formula; space group; system; functional; remark; net moment [μB per atom]
Fe7Mn; Fm-3m; keeping the MnNi7 lattice; TM; -; 0.97
VMgI4; R-3m; [11-20] axis strained uniaxially by +1.2%; rVV10; -; 0.50
GaNi2Mg; P4/mmm; keeping the MgPt2Ga lattice; DFT-PBEsol; -; 0.00
hexagonal Gd2O3; P-3m1; +2.25% shear strain between [1-100] and [0001]; TASK; -; 2.80
L21 MnFe2Ga; Fm-3m; -; LAK; not the ground state; 2.25
perovskite gadolinium scandium oxide; -; -; TASK; -; 1.40
Pt2FeCo; I-4m2; -; PBEsol+SOC; not the ground state; 0.36
Co2CaB2N; I4/mmm; -; WC; -; 0.07
Ag3Co2; R-3m; -; r2SCAN+rVV10; -; 0.76
ZnNiCo2N; P4/mmm; -; DFT-r2SCAN; -; 0.62
AuAgNi8; P2/m; -; PBEsol+SOC; -; 0.48
MnGeO3 (manganese metagermanate); Pmma; -; PBEsol+SOC; not the ground state; 0.97
L12 CrPd3; Pm-3m; -; HSE03; -; 0.10
Cu2NiSiS3Te; Cm; -; optB86b-vdW; -; 0.19
MoSbF6; R-3; -; rev-vdW-DF2+U; -; 0.38
PrIrPt; Imma; -1% uniaxial strain along [100]; DFT-r2SCAN; doubtful: the cell isn't fully relaxed; 0.75
GaAlRh3Fe; I4/mmm; -; DFT-HSE06; -; 0.77
AuCuSc10; I4/mmm; -; DFT-PBEsol; doubtful: two programs disagree under PBEsol; 0.22
Fe2Al3; P-3m1; -; DFT-HSE06; not the ground state; 0.94
Al2CuCo2; Cm; -; DFT-HSE06; -; 0.70
TiPtS3Se; P3m1; -; optB88-vdW; -; 0.06
SnNiPd2; Fm-3m; keeping the Pd2AgSn lattice; DFT-r2SCAN; -; 0.13
AgNi3Co2; P4/mmm; biaxially strained by +0.75% in the (001) plane; rVV10; -; 0.87
Sn2Mn2Y; I4/mmm; -; BEEF-vdW; not the ground state; 1.39